Pb4TeSSe2 (space group I4/mmm) by DFT-r2SCAN (remark: doubtful: the cell and its end members may not have kept one structure) → mixing energy relative to Pb2SSe and Pb2TeSe in the P4/mmm structure 7.840 meV atom⁻¹